Computed values

Formula	Space group	System	Theory	Energy difference ΔE with respect to the unstrained lattice [meV per atom]	Uniaxial stress (+ tensile, − compressive) [GPa]
CaSn2S3	I4/mmm	+0.5% uniaxial strain along [100]	DFT (PBEsol)	0.136	0.373